First-principles data

1. monoclinic PtZrS₂Se₂ (P2/m, no. 10): PBE+D3(BJ) formation energy from the elements -0.88 eV atom⁻¹
2. cubic RuSi₂ (ruthenium silicide) (Fm3̄m, no. 225): PBEsol electronic DOS in a window of about ±0.2 eV centered on the Fermi energy 0.746 states/eV per atom, avg. Fermi velocity v_F 5.586 10⁵ m/s